Calculated properties

According to r2SCAN+rVV10, hexagonal MoW₃Se₄S₄ (P6̄m2, #187) has a number of electrons in occupied 3p states per S atom of 4.3 and a sulfur 3p band centre (filled states only, valence band top at zero) of -4.34 eV. According to r2SCAN, V12AlGe3 (Pmmm) has a number of electrons in occupied 4p states per Ge atom of 3.3 and an occupied Ge 4p band centre relative to E_F of -3.62 eV. At the r2SCAN level, Zr3(AsO4)4(O2)2 (P-1) shows a number of electrons in occupied 2p states per O atom of 4.7 and an oxygen 2p band centre (filled states only, valence band top at zero) of -2.48 eV. According to r2SCAN+rVV10, orthorhombic BiSr₂Sb₂ (Immm, #71) has a number of electrons in occupied 5p states per Sb atom of 4.1 and an occupied Sb 5p band centre relative to E_F of -2.23 eV.